When MoOCl4 adsorbed on amorphous HfO2 with 6.7 F per nm² (1.19 nm² cell) is calculated with r2SCAN+rVV10 (remark: not checked against measurements; one patch of a glass that a learned potential made; the slab has a lower form), the molecular adsorption energy (negative if bound) is -1.67 eV.